With rigid-ion Morse (force field), we obtain for cubic perovskite BaTiO₃ (-2% equibiaxial strain in (001)) a ΔE vs. the undeformed cell of 7.132 meV per atom and an average in-plane stress (σxx + σyy)/2 (tensile > 0) of -4.595 GPa.
Calculations on AlGaHfMoO₈ (Cm) (-2.4% equibiaxial strain in (010)) with r2SCAN yield a ΔE vs. the undeformed cell of 16.78 meV per atom and an average in-plane stress (σxx + σyy)/2 (tensile > 0) of -9.289 GPa.
With MACE-MPA-0 (machine-learned potential), we obtain for TiAl₃C₃ (P6₃/mmc) (under biaxial strain of +2% in the (0001) plane, other dimensions fixed) a ΔE vs. the undeformed cell of 14.10 meV per atom and an average in-plane stress (σxx + σyy)/2 (tensile > 0) of 9.596 GPa.
Calculations on HfSn₂SiO₈ (Cmmm) (+1.5% equibiaxial strain in (001)) with MACE-MPA-0 (machine-learned potential) yield a ΔE vs. the undeformed cell of 4.960 meV per atom and an average in-plane stress (σxx + σyy)/2 (tensile > 0) of 4.511 GPa.
With MACE-MPA-0 (machine-learned potential), we obtain for Ta₃Nb₃CN₅ (Cm) (+0.8% equibiaxial strain in (001)) a ΔE vs. the undeformed cell of 2.572 meV per atom and an average in-plane stress (σxx + σyy)/2 (tensile > 0) of 4.676 GPa.
Calculations on ordered Sn₀.₂₅Ge₀.₂₅Si₀.₅O₂ (Immm) ([001], [100] shear strain component = +1.5%) with MACE-MPA-0 (machine-learned potential) yield a ΔE vs. the undeformed cell of 0.706 meV per atom and a shear stress τ of 1.577 GPa.
Calculations on MoHfP₂ (P3̄m1) (uniaxially strained by +3.6% along [112̄0]) with PET-OMat-S (machine-learned potential) yield a ΔE vs. the undeformed cell of 9.633 meV per atom and a stress along the uniaxial loading direction (positive for tension) of 5.134 GPa.
With MACE-MPA-0 (machine-learned potential), we obtain for ordered Sn₀.₅Si₀.₅O₂ (I4₁md) (under biaxial strain of +2.4% in the (001) plane, other dimensions fixed) a ΔE vs. the undeformed cell of 12.56 meV per atom and an average in-plane stress (σxx + σyy)/2 (tensile > 0) of 7.467 GPa.
Calculations on TiO₂ (P3₂21) (-0.8% equibiaxial strain in (0001)) with PET-OMAD-S (machine-learned potential) yield a ΔE vs. the undeformed cell of 0.493 meV per atom and an average in-plane stress (σxx + σyy)/2 (tensile > 0) of -0.502 GPa.
With PBEsol, we obtain for In₄Al₂As₃Sb₃ (P3m1) (uniaxially strained by +0.8% along [112̄0]) a ΔE vs. the undeformed cell of 0.305 meV per atom and a stress along the uniaxial loading direction (positive for tension) of 0.484 GPa.
Calculations on Ti₂Ru₃RhAl₂ (P4/mmm) (+2% equibiaxial strain in (001)) with PET-OMAD-S (machine-learned potential) yield a ΔE vs. the undeformed cell of 13.22 meV per atom and an average in-plane stress (σxx + σyy)/2 (tensile > 0) of 7.591 GPa.
Calculations on MgPb₂S₂Se (Immm) (-2.4% equibiaxial strain in (001)) with PET-MAD-S 1.6 (machine-learned potential) yield a ΔE vs. the undeformed cell of 9.411 meV per atom and an average in-plane stress (σxx + σyy)/2 (tensile > 0) of -2.637 GPa.
With PET-OMat-S (machine-learned potential), we obtain for Ti₆AlSiC₄ (P6̄m2) (+1% equibiaxial strain in (0001)) a ΔE vs. the undeformed cell of 2.852 meV per atom and an average in-plane stress (σxx + σyy)/2 (tensile > 0) of 3.590 GPa.
Calculations on schuetteite (Hg₃SO₆) (P3₁21) (under biaxial strain of +2.4% in the (0001) plane, other dimensions fixed) with PET-OMat-S+D3(BJ) (machine-learned potential) yield a ΔE vs. the undeformed cell of 10.59 meV per atom and an average in-plane stress (σxx + σyy)/2 (tensile > 0) of 4.431 GPa.
Calculations on ordered W₀.₅Mo₀.₅S₂ (P6̄m2) (+2% equibiaxial strain in (0001)) with PET-OMAD-S+D3(BJ) (machine-learned potential) yield a ΔE vs. the undeformed cell of 12.39 meV per atom and an average in-plane stress (σxx + σyy)/2 (tensile > 0) of 5.822 GPa.
Calculations on TiAl (P6̄m2) (under biaxial strain of +3% in the (0001) plane, other dimensions fixed) with MEAM (force field) yield a ΔE vs. the undeformed cell of 21.15 meV per atom and an average in-plane stress (σxx + σyy)/2 (tensile > 0) of 6.317 GPa.